Computed values

* reaction Ti(C6H6)* → Ti(cyclo[CCHCHCHCHCH])* + H* on Si-terminated C49-TiSi2(021) (axes a < c < b): harmonic transition-state theory on r2SCAN+rVV10//rev-vdW-DF2 (remark: the same calculation in rev-vdW-DF2 missed its lab check on barriers) log10 of the forward rate constant in s⁻¹ (200 °C) -7.9, log10 of the forward rate constant in s⁻¹ (300 °C) -4.3, log10 of the forward rate constant in s⁻¹ (400 °C) -1.8, log10 of the backward rate constant in s⁻¹ (300 °C, per site at unit coverages) -1.6